Simulation summary

Q: What does DFT-r2SCAN give for monoclinic AgInTeSe (space group P2/m, No. 10)?
A: The theoretical density is 6.879 g/cm3, the mean nearest-neighbour (NN) spacing is 2.778 Å, the lattice parameter a is 7.009 Å, the cell parameter along the b axis is 4.166 Å, the unit-cell parameter c is 7.117 Å and the conventional-cell β is 94.19 °.

Q: What does DFT-r2SCAN give for orthorhombic Pd2Mo2GeSi (space group Pmc2_1, No. 26)?
A: The theoretical density is 9.553 g/cm3, the mean nearest-neighbour (NN) spacing is 2.453 Å, the lattice parameter a is 3.946 Å, the cell parameter along the b axis is 7.398 Å, the unit-cell parameter c is 6.019 Å and the mean distance between the molybdenum site and the 13 closest atoms is 2.876 Å.

Task: estimate the DFT-PBEsol result for rhombohedral ScAgSeTe (space group R3m, No. 160).
Answer: theoretical density 6.150 g/cm3, mean nearest-neighbour (NN) spacing 2.632 Å, lattice parameter a 4.394 Å, unit-cell parameter c 17.41 Å and mean distance between the silver site and the 4 closest atoms 2.650 Å

Task: estimate the DFT-PBEsol result for cubic Ni3CoS4 (space group P-43m, No. 215).
Answer: theoretical density 4.780 g/cm3, mean nearest-neighbour (NN) spacing 2.176 Å, lattice parameter a 5.016 Å and mean distance between the cobalt site and the 10 closest atoms 2.377 Å

Q: What does DFT-r2SCAN give for trigonal Sn2Au3Ni6Pd (space group P-3m1, No. 164)?
A: The theoretical density is 12.66 g/cm3, the mean nearest-neighbour (NN) spacing is 2.598 Å, the lattice parameter a is 4.297 Å, the unit-cell parameter c is 10.56 Å and the mean distance between the Au site and its first-shell neighbors is 2.771 Å.

Q: What does DFT-r2SCAN give for rhombohedral W2VTaC3 (space group R3m, No. 160)?
A: The theoretical density is 13.47 g/cm3, the mean nearest-neighbour (NN) spacing is 2.111 Å, the lattice parameter a is 3.034 Å, the unit-cell parameter c is 29.48 Å and the mean distance between the vanadium site and the 3 closest atoms is 1.994 Å.

Task: estimate the DFT-r2SCAN result for orthorhombic Mn2CaO3 (space group Immm, No. 71).
Answer: theoretical density 4.612 g/cm3, mean nearest-neighbour (NN) spacing 2.219 Å, lattice parameter a 3.212 Å, cell parameter along the b axis 4.627 Å, unit-cell parameter c 9.590 Å and mean distance between the manganese site and the 4 closest atoms 2.228 Å

Q: What does DFT-PBEsol give for monoclinic MgAg2S2 (space group P2_1/c, No. 14)?
A: The theoretical density is 5.274 g/cm3, the mean nearest-neighbour (NN) spacing is 2.429 Å, the lattice parameter a is 3.691 Å, the cell parameter along the b axis is 7.776 Å, the unit-cell parameter c is 7.601 Å and the conventional-cell β is 118.6 °.